{"formula": "hydrogenated amorphous silicon carbide (SiC:H) with 42% H (modelled as Si40C44H60)", "case": "one H2O molecule, at one cell's lowest site, centred 2.12 Å from the nearest atom of the undisturbed glass, closest contact H to H 1.82 Å, at rest", "xc": "r2SCAN+rVV10", "remark": "the glass is a bond-switching model", "highest harmonic normal-mode frequency of the gas species with the glass network fixed [cm^-1]": 3770, "2nd largest harmonic wavenumber of the guest species with the host immobilized [cm^-1]": 3680, "3rd highest guest harmonic frequency in the frozen-host approximation [cm^-1]": 1590, "harmonic vibrational frequency of the guest's 4th highest mode with the glass atoms frozen [cm^-1]": 450, "harmonic vibrational frequency of the guest's 5th highest mode with the glass atoms frozen [cm^-1]": 350, "harmonic vibrational frequency of the guest's 6th highest mode with the glass atoms frozen [cm^-1]": 240}
{"formula": "amorphous indium zinc oxide with an atomic In:Zn ratio of 1:3", "case": "O atom (bonded to 3 In and 1 Zn; 2.54 Å from the defect) at interstitial H (charge -1; as H on metal; nearest metals Zn at 1.6 Å, Zn at 1.7 Å, In at 2.7 Å, Zn at 2.7 Å and In at 2.8 Å)", "xc": "r2SCAN", "remark": "such values missed their lab check; a learned potential made the glass; usually not the lowest form at this charge", "¹⁷O QCC (C_Q) [MHz]": -1.62, "EFG asymmetry parameter η": 0.87}
{"formula": "gas-phase reaction Ge(dmamp)2 + HF → GeF(dmamp) + Hdmamp", "case": "dmamp: 1-dimethylamino-2-methyl-2-propoxo", "xc": "PBE0-D3(BJ)", "absolute wavenumber of the transition state's imaginary normal mode [cm^-1]": 330, "RTS(F-H) for bond breaking [angstrom]": 1.194, "RTS(Ge-O) for bond breaking [angstrom]": 2.084, "transition-state O-H bond length (bond being formed) [angstrom]": 1.140, "transition-state Ge-F bond length (bond being formed) [angstrom]": 2.340}
{"formula": "otherwise H-terminated Si(001)-(2×1)", "case": "reaction BH2* + H* → BH* + H2(g) (elimination from an adsorbed fragment; the group's H leaves with the other site's H) at the two atoms of one dimer (Ge-BH2 and Ge-H), 2.36 nm² cell", "xc": "HSE06-D3(BJ)//r2SCAN+rVV10", "remark": "not checked against measurements; other bonds change too; the surface rearranged as it relaxed", "activation energy from the start of the reaction path [eV]": 1.63, "Eb,rev referenced to the adsorbed products [eV]": 0.13}
{"formula": "hydrogen–gold neutral-atom pair in isolation", "case": "lowest electronic state found, the interaction energy over the bare nuclei's repulsion", "xc": "scalar-relativistic r2SCAN", "remark": "not checked against measurements", "screening function of the repulsive pair potential at 0.3 Å": 0.138, "screening function of the repulsive pair potential at 0.35 Å": 0.111, "screening function of the repulsive pair potential at 0.4 Å": 0.0896, "screening function of the repulsive pair potential at 0.45 Å": 0.0723, "screening function of the repulsive pair potential at 0.5 Å": 0.0582, "screening function of the repulsive pair potential at 0.6 Å": 0.0376}
{"formula": "gas-phase reaction Cu(hfac)2 + H2 → CuH(hfac) + Hhfac", "case": "hfac: hexafluoroacetylacetonato", "xc": "PBE0-D3(BJ)", "absolute wavenumber of the transition state's imaginary normal mode [cm^-1]": 761, "R(H-H) at the transition state, bond breaking [angstrom]": 0.961, "RTS(Cu-O) for bond breaking [angstrom]": 2.960, "transition-state O-H bond length (bond being formed) [angstrom]": 1.285, "transition-state Cu-H bond length (bond being formed) [angstrom]": 1.617}
{"formula": "clean W(110) surface", "case": "(cyclopentadienyl)tris(dimethylamido)hafnium adsorbed on a full inhibitor layer of ethanol (bound by EtOH → C2H5O* + ½ H2; 6.7 per nm²), less one molecule per cell,, 1.48 nm² cell, gas at 10 Pa", "xc": "transition-state theory on optB88-vdW//r2SCAN+rVV10", "remark": "not checked against measurements; its electronic state is in doubt; the reference layer relaxed to a lower form; with estimated vibrations", "log10 of the equilibrium fractional coverage by the intact molecule at 250 °C, ignoring reactions": -6.6}
{"formula": "gaseous ZrMe(OMe)", "case": "name: methoxo(methyl)zirconium", "xc": "ωB97M-V//ωB97X-D3(BJ)", "remark": "not checked against measurements; a ground state's spin is unsure", "first vertical ionization energy [eV]": 6.14, "adiabatic ionization potential [eV]": 5.83, "vertical electron affinity [eV]": 0.58, "adiabatic electron affinity Eea [eV]": 0.69}
{"formula": "Al3Os2", "sg": "I4/mmm, No. 139", "case": "Os on the Al site, the 4e Al site", "xc": "PBEsol", "remark": "it's magnetic in only some functionals", "Os defect site moment along the supercell's total magnetic moment [μ_B]": 0.00}
{"formula": "m-ZrO2(-111) hydroxylated with 4.5 bridging OH nm⁻²", "case": "MoOF4 adsorbed, 1.33 nm² cell", "xc": "transition-state theory on r2SCAN+rVV10", "remark": "not checked against measurements; includes a rearrangement of the surface", "Arrhenius activation energy for molecular desorption (250 °C) [eV]": 3.00, "base-10 logarithm of the Arrhenius A factor for non-dissociative desorption in s⁻¹ at 250 °C": 18.4, "decadic logarithm of the molecular desorption rate constant in s⁻¹ at 150 °C": -17.3, "decadic logarithm of the molecular desorption rate constant in s⁻¹ at 250 °C": -10.5, "decadic logarithm of the molecular desorption rate constant in s⁻¹ at 350 °C": -5.9, "decadic logarithm of the molecular desorption rate constant in s⁻¹ at 450 °C": -2.5}
{"formula": "F⁺ fragment ion production via e⁻ + C2F3Br → CF2CBr + F⁺ + 2e⁻ in the gas phase", "case": "parent molecule: bromotrifluoroethylene", "xc": "ωB97M-V//ωB97X-D3(BJ)", "0 K thermochemical limit for the reaction [eV]": 22.50}
{"formula": "IrAl", "sg": "Pm-3m", "case": "interstitial Cl, most stable site, Cl next to 2 Al and 2 Ir, Cl taken from Cl2 gas", "xc": "RPBE on rescaled r2SCAN geometries", "remark": "not checked against measurements; the real crystal is probably full of vacancies, unlike this ideal one; the small cell strains the interstitial, raising its energy", "heat of solution without zero-point correction [eV]": 7.96, "solution energy including r2SCAN zero-point energy [eV]": 8.02}
{"formula": "gaseous Co(NH3)", "case": "name: amminecobalt", "xc": "ωB97M-V//ωB97X-D3(BJ)", "remark": "not checked against measurements; a ground state's spin is unsure; an electronic state is unsure", "adiabatic ionization potential [eV]": 5.82}
{"formula": "H_i in a-In-Ga-Zn-O (In:Ga:Zn = 1:1:2)", "case": "charge -1, as a hydroxyl whose O is bonded to Zn at 1.99 Å, Zn at 2.14 Å, In at 2.26 Å, with the next O 1.68 Å from H", "xc": "r2SCAN", "remark": "a learned potential made the glass; this method's wavenumbers just missed their lab check", "harmonic wavenumber of the O–H stretching mode [cm^-1]": 3208, "O–H bond distance [angstrom]": 0.989, "QB(H) [e]": 0.61}
{"formula": "dissociation of adsorbed CH3OH into CH2OH* and H* on Al-terminated θ-CuAl2(001)", "xc": "r2SCAN+rVV10//rev-vdW-DF2", "remark": "the same calculation in rev-vdW-DF2 missed its lab check", "barrier height from the adsorbed reactant to the transition state [eV]": 1.62, "Ea,app (from the gas-phase reactant) [eV]": 0.72}
{"formula": "CoSi2(2 2 1)", "case": "fluorite structure, unreconstructed, terrace ending in a whole Si-Co-Si layer, vicinal to (111), third lowest-energy edge termination in PBEsol at midway chemical potentials, whose least coordinated atom is Co with 4 neighbours, with 1 fewer Si atom per period than the crystal and its terraces would have", "xc": "PBEsol", "remark": "not checked against measurements", "work function [eV]": 4.72}
{"formula": "hydrogen-covered germanium (001) 2×1 surface", "case": "neutral As atom on Ge's site, 1.28 nm² cell", "xc": "r2SCAN+rVV10", "remark": "this method missed its lab check", "energy change on moving the atom from the ninth to the sixth layer [eV]": 0.00, "segregation energy from the ninth atomic layer to the top atomic layer, with that site's H gone to the gas as ½ H2 (negative if favourable) [eV]": -1.01}
{"formula": "BCl3 adsorption on fluorinated bixbyite Y2O3(111), bridging F coverage 3.1 nm⁻²", "case": "coverage 0.52 per nm², intact", "xc": "rev-vdW-DF2//r2SCAN+rVV10", "remark": "not checked against measurements", "electronic adsorption energy ΔE_ads, exothermic negative [eV]": -2.69}
{"formula": "gaseous PBr2⁻", "case": "singlet, anion of: phosphorus dibromide", "xc": "ωB97X-D3(BJ)", "P partial atomic charge (Hirshfeld) [e]": -0.37, "Hirshfeld charge per Br atom [e]": -0.32}
{"formula": "WS2-MoS2-WS2 sandwich structure with AbA-BaB-AbA stacking order", "case": "sites lettered from the bottom, anions in capitals, strained to a common lattice", "xc": "rev-vdW-DF2 with spin-orbit coupling", "remark": "not checked against measurements", "share of the CBM partial charge density in layer 2 from the bottom [%]": 56, "share of the CBM partial charge density in layer 3 from the bottom [%]": 22}
{"formula": "a C vacancy near the interface of SiO2 on 4H-SiC(11-20)", "case": "5.3 Å into the 4H-SiC from interface 2, at a site bonded to 4 Si", "xc": "HSE06", "remark": "one site in one model", "integrated spin density in charge state -2 [μ_B]": 0.00, "shortest Si-Si distance across the vacancy in charge state -2 [angstrom]": 2.45}
{"formula": "initially bare Ni(111), after adsorbing 9.6 Cl per nm²", "case": "0.62 nm² cell", "xc": "r2SCAN+rVV10", "number of cleaved back bonds in the supercell": 0.0}
{"formula": "β-Si3N4(0001) functionalized with NH2 at 6.0/nm² and NH at 6.0/nm²", "case": "band of the antisymmetric C-H stretch of CH3 bonded to Si (6 modes per cell) at the reacting site after the step N-H* + SiMe3Cl → N-SiMe3* + HCl, 1.5 nm² cell", "xc": "r2SCAN+rVV10", "remark": "such values missed their lab check in r2SCAN+rVV10; the product may have lower forms", "intensity-weighted mean harmonic frequency [cm^-1]": 3090, "anharmonic wavenumber ν̃_anh (Morse approximation) [cm^-1]": 2962, "harmonic band position after H → D exchange [cm^-1]": 2285}
{"formula": "InGaZnO4", "sg": "P2/m", "case": "Li on Zn's site next to W on In's site, Ga and Zn ordered in rows, charge +2, on the In site with 6 O at 2.15 to 2.21 Å, atom: W with 6 O at 1.84 to 2.06 Å, part of the defect", "xc": "r2SCAN", "ground-state Bader charge of W [e]": 3.06}